{"formula": "Cd5SeTe4", "sg": "Imm2", "xc": "vdW-DF-cx", "ΔEf [eV atom⁻¹]": -0.37}
{"formula": "CrNi2", "sg": "Cmcm", "xc": "DFT-HSE06", "ΔEf [eV atom⁻¹]": 0.55}
{"formula": "hexagonal V4AgCuC2 (vanadium silver copper carbide)", "sg": "No. 187", "xc": "SOGGA11", "ΔEf [eV atom⁻¹]": -0.38}
{"formula": "orthorhombic ZrPtSi (zirconium platinum silicide)", "sg": "No. 62", "xc": "DFT-PBEsol", "ΔEf [eV atom⁻¹]": -1.24}
{"formula": "hexagonal YAlSi (yttrium aluminum silicide)", "sg": "No. 187", "xc": "DFT-PBEsol", "ΔEf [eV atom⁻¹]": -0.66}
{"formula": "monoclinic InAl2P2Sb", "sg": "No. 8", "xc": "DFT (LDA)", "remark": "doubtful: it includes the strain energy of another functional's geometry", "ΔEf [eV atom⁻¹]": -0.27}
{"formula": "orthorhombic Tl5P3S3", "sg": "No. 25", "xc": "PBEsol+D3(BJ)", "remark": "doubtful: it includes the strain energy of another functional's geometry", "ΔEf [eV atom⁻¹]": 0.09}
{"formula": "trigonal Sn3S2Se4", "sg": "No. 164", "xc": "HSE06+D3(BJ)", "ΔEf [eV atom⁻¹]": -0.50}
{"formula": "cubic intermetallic ScHfPtPd", "sg": "No. 216", "xc": "r2SCAN+D3(BJ)-ATM", "ΔEf [eV atom⁻¹]": -0.99}
{"formula": "monoclinic PbB2Se3S", "sg": "No. 5", "xc": "RPA@r2SCAN", "ΔEf [eV atom⁻¹]": -0.41}
{"formula": "tetragonal intermetallic HfTiZn", "sg": "No. 129", "xc": "DFT-PBEsol", "ΔEf [eV atom⁻¹]": -0.01}
{"formula": "Hf3SeS2", "sg": "Cmcm", "xc": "LAK", "remark": "doubtful: it includes the strain energy of another functional's geometry", "ΔEf [eV atom⁻¹]": -1.25}